Compound  Case  Theory  Remark  Bader charge of C (with the core hole, counting its charge) [e]  Adsorbate's gain of Bader electrons with the core hole (which overstates the charge transfer)
bare, unpassivated (1̄11) surface of the monoclinic polymorph of HfO₂  C atom (bonded to O and Co; one of 5 alike) of intact adsorbed dicobalt hexacarbonyl tert-butylacetylene, adsorbate coverage of 0.76 per nm²  r²SCAN on r²SCAN+rVV10 geometries  at best metastable, as a reacted form is lower; less sure, as electrons probably drifted into a level that the hole pulls down  0.45  0.13